Calculated properties

We ran r2SCAN+rVV10 on Tl<sub>3</sub>Ce<sub>2</sub>NdS<sub>6</sub> [#12] and found that its site moments without the 4f moments of Nd (Ce) is 0.99 μB.
When Cs<sub>3</sub>CeNd<sub>2</sub>S<sub>6</sub> [#12] is calculated with r2SCAN+rVV10, the site moments without the 4f moments of Nd (Ce) is 0.99 μB.